- Zn4SeS3 (space group P-43m, cubic), substitutional C impurity at the S site, chemically ordered alloy, elemental reservoirs (Δμi = 0 for all species): DFT-HSE06 (remark: not checked against measurements) formation energy with Fermi level in mid gap 5.89 eV, most stable charge with Fermi level in mid gap -1 e, formation energy with Fermi level at valence band top (charge +3) 5.35 eV, formation energy with Fermi level at valence band top (charge +2) 5.68 eV, formation energy with Fermi level at valence band top (charge +1) 6.06 eV, formation energy with Fermi level at valence band top (charge 0) 6.46 eV